GB diffusion of Cu in the Σ5 (310)[001] symmetric tilt GB of fcc Rh was studied in RPBE (remark: the same calculation in r2SCAN missed its lab check; may depend on the cell's width), where its E_a along [001], with any defect formation energy included equals 1.87 eV, its E_a along [1-30], with any defect formation energy included equals 1.28 eV, its activation energy in the easiest direction minus the bulk value equals -1.93 eV and its effective boundary activation energy with segregation, Q_gb + E_seg, minus the bulk activation energy (lowest-Q direction) equals -2.08 eV. Within r²SCAN, Re migration along a Σ3 [1-10](112) symmetric tilt boundary of bcc-Mo (remark: this method missed its lab check) is found to have an E_a along [1-10], with any defect formation energy included of 4.29 eV, an E_a along [11-1], with any defect formation energy included of 4.08 eV, an activation energy in the easiest direction minus the bulk value of -0.49 eV and an effective boundary activation energy with segregation, Q_gb + E_seg, minus the bulk activation energy (lowest-Q direction) of -0.64 eV. Within RPBE, zinc diffusion in the Cu lattice (remark: the same calculation in r2SCAN missed its lab check) is found to have a Q (formation + migration) of 1.64 eV. grain-boundary diffusion of B in the fcc Ir Σ5 (001) twist boundary was studied in r²SCAN (remark: this method missed its lab check; may depend on the cell's width), where its E_a along [310], with any defect formation energy included equals 1.71 eV, its activation energy in the easiest direction minus the bulk value equals -0.69 eV and its effective boundary activation energy with segregation, Q_gb + E_seg, minus the bulk activation energy (lowest-Q direction) equals -2.06 eV.